{"formula": "monoclinic hafnium dioxide", "sg": "P2₁/c, #14", "case": "defect pair of the hydrogen interstitial and a substitutional tin impurity at the hafnium site, total spin moment of 1 μB in the 0 charge state and 0 μB in the -1 charge state, with a metastable structure in the 0 charge state", "xc": "r²SCAN", "remark": "one charge is never the lowest (negative U); it has rearranged away from the named sites; the host also self-traps holes; from an extrapolated curve; such barriers missed their lab check, and real ones can be far lower", "classical hole trapping barrier from configuration-coordinate potential energy curves, defect charge -1 before capture [eV]": 0.07}